{"formula": "GaAl₂N₃", "sg": "Immm, No. 71", "case": "+0.8% [100] uniaxial strain", "xc": "CHGNet 0.3.0+D3(BJ) (machine-learned potential)", "V/N [Å^3/atom]": 8.7}
{"formula": "ordered W₀.₂₅Mo₀.₇₅SeTe", "sg": "P6̄m2, No. 187", "xc": "rev-vdW-DF2", "V/N [Å^3/atom]": 22.8}
{"formula": "zinc-blende ZnSe", "sg": "F4̄3m, No. 216", "case": "+1% biaxial strain in (001), no Poisson relaxation", "xc": "GGA-PBEsol", "strain energy per atom [meV atom⁻¹]": 1.695, "average in-plane normal stress (+ tensile, − compressive) [GPa]": 1.366}
{"formula": "InB₄AsSb₄", "sg": "R3m, No. 160", "xc": "MACE-MPA-0 (machine-learned potential)", "remark": "without LO-TO splitting", "ω_max(Γ) [cm^-1]": 489}
{"formula": "Hg4SeTe2S", "sg": "Aem2", "case": "-0.75% biaxial strain in the (001) plane", "xc": "Stillinger-Weber (force field)", "V/N [Å^3/atom]": 29.7}
{"formula": "ordered Ga₀.₇₅In₀.₂₅N", "sg": "R3̄m, No. 166", "case": "under 20 GPa", "xc": "GGA-PBEsol", "V/N [Å^3/atom]": 9.4}
{"formula": "pyrargyrite (silver thioantimonite)", "case": "under 1.5 GPa", "measured": "Ag3SbS3 (pyrargyrite, R3c) at ambient pressure: refractive index = 3.1 (at 589 nm)", "xc": "GGA-PBE", "remark": "doubtful", "mean high-frequency relative permittivity": 9.722, "orientationally averaged refractive index in the long-wavelength limit": 3.118}
{"formula": "ordered In₀.₅Ga₀.₅As", "sg": "P3m1, No. 156", "case": "under 6 GPa", "xc": "GGA-PBE", "V/N [Å^3/atom]": 24.3}
{"formula": "ZnGeTi₂O₆", "sg": "R3, No. 146", "xc": "GGA-PBE", "harmonic average of the effective mass of holes over crystal directions [m₀]": 4.508}
{"formula": "YSc₂InN₄", "sg": "I4/mmm, No. 139", "case": "-2.4% strain along [110], no Poisson relaxation", "xc": "GGA-PBE", "remark": "doubtful", "harmonic average of the effective mass of holes over crystal directions [m₀]": 0.439}
{"formula": "Al3B5N8", "sg": "Imm2", "xc": "PBE+D3(BJ)", "longest Al bond length in the first coordination shell [angstrom]": 1.763}
{"formula": "ZrTi2VC4", "sg": "Pmmm", "case": "-2.4% biaxial strain in the (001) plane", "xc": "PBE+SOC", "calculated band gap Eg [eV]": 0.00}